Q: What does r2SCAN on HSE06 geometries give for a Nb_Hf-In_Hf pair in baddeleyite-type HfO₂ (charge -1, spin 1/2, about C1 symmetry, nucleus: Nb with 7 O at 1.94 to 2.27 Å, part of the defect and with the most spin) (remark: transition-metal guests' couplings missed their lab check; much of the isotropic part may be the PAW potential's error; the PAW potential put a test molecule's isotropic part far off; the orbital term is left out, and may be large; in a test radical the isotropic part was over 25% off the all-electron value)?
A: The A_iso(⁹³Nb) is -270 MHz.

Task: estimate the RPBE on PBEsol geometries result for Ag on Ta's site at the ⟨100⟩ edge dislocation in Ta (Im-3m) (Burgers vector ⟨100⟩, line along ⟨011⟩, glide plane (011), one defect per 9.3 Å of line) (remark: the same calculation in r2SCAN missed its lab check).
Answer: defect–dislocation interaction energy, with attraction counted as positive 0.58 eV

Q: What does PBEsol on r2SCAN geometries give for iron on a rhodium site at an antiphase domain boundary lying on (110) in cubic RhAl (Pm3̄m) (R = 1/2[11̄1], after in-plane sliding away from the ideal structure) (remark: not checked against measurements; the guest's magnetic state differs between sites; this method finds another magnetic state)?
A: The E_seg at the site nearest the fault plane, negative for binding is 0.564 eV.

Q: What does transition-state theory on HSE06-D3(BJ)//r2SCAN+rVV10 with a ωB97M-V cluster correction give for the reaction O-GeH3* + NH3 → O-GeH2(NH2)* + H2 (co-reactant's ligand exchange; following O-H* + Ge2H6 → O-GeH3* + GeH4; the grafted Ge is bonded to one O of the surface; GeH3 = germyl) on (101)-oriented alpha-cristobalite SiO₂ with a silanol number of 4.9 OH/nm2 (all single silanols) (slab area 1.63 nm² per cell) (remark: r2SCAN+rVV10 missed its lab check on barriers)?
A: The log_10 r for barrier crossing from the gas phase (r in s⁻¹ per unoccupied site, p = 1 Torr, T = 100 °C) is -16.1, the log_10 r for barrier crossing from the gas phase (r in s⁻¹ per unoccupied site, p = 1 Torr, T = 200 °C) is -12.6, the log_10 r for barrier crossing from the gas phase (r in s⁻¹ per unoccupied site, p = 1 Torr, T = 300 °C) is -10.3, the log_10 r for barrier crossing from the gas phase (r in s⁻¹ per unoccupied site, p = 1 Torr, T = 400 °C) is -8.7, the log_10 k(100 °C) for barrier crossing by the adsorbed reactant (k in s⁻¹) is -14.1 and the log_10 k(200 °C) for barrier crossing by the adsorbed reactant (k in s⁻¹) is -8.9.

Q: What does HSE06//r2SCAN+rVV10 give for the reaction OH(surface) + HCl(g) → Cl(surface) + H2O(g) on surface obtained from hydroxylated MgO(111) (13.1 bridging OH per nm²) by 9.8 OH-to-Cl substitutions per nm² (0.92 nm^2 surface supercell) (remark: not checked against measurements; a rebuilt layer, which a real surface needn't reach)?
A: The integral reaction energy at this coverage, averaged from zero coverage is 0.25 eV and the mean differential reaction energy over the coverage step from 6.6 per nm² to this coverage is 0.40 eV.

Q: What does transition-state theory with Eckart tunneling on PW6B95-D3(BJ)//ωB97X-D3(BJ) give for the protonolysis reaction Al(CH₃)₂Cl + CH₃CH(CH₃)OH → Al(CH₃CH(CH₃)O)(CH₃)Cl + CH₄ in the gas phase (remark: the same calculation in ωB97M-V missed its lab check on rates; overstated, as the saddle lies below the reactants)?
A: The base-10 logarithm of the limiting high-pressure rate constant k∞ in cm³ molecule⁻¹ s⁻¹ at 100 °C is -12.5, the base-10 logarithm of the limiting high-pressure rate constant k∞ in cm³ molecule⁻¹ s⁻¹ at 200 °C is -13.2, the base-10 logarithm of the limiting high-pressure rate constant k∞ in cm³ molecule⁻¹ s⁻¹ at 300 °C is -13.6 and the base-10 logarithm of the limiting high-pressure rate constant k∞ in cm³ molecule⁻¹ s⁻¹ at 400 °C is -13.9.

Q: What does r²SCAN give for a V_Zn-S_O pair in wurtzite ZnO (P6₃mc) (charge -2, Cs symmetry, local vibrational mode: the 3rd highest of 4 found about its light atoms, mainly a stretch of Zn-S, in a phonon gap) (remark: its lab check passed, but had no case like this)?
A: The harmonic frequency shift Δω for ³⁴S relative to ³²S at the defect's sulfur site is -3.4 cm^-1.

Q: What does optB88-vdW//rev-vdW-DF2 give for OOH adsorbed on Ir(111) precovered with 7.8 CO per nm² (1.03 nm² cell) (remark: the same calculation in rev-vdW-DF2 missed its lab check on clean surfaces; the layer rearranges into a higher form than its reference, and a lower one may exist; an adsorbed state may be short-lived)?
A: The ΔE_form (ref. H₂O(g) and H₂(g)) is 3.44 eV and the change in adsorption energy relative to the clean surface (positive = weaker binding) is 0.30 eV.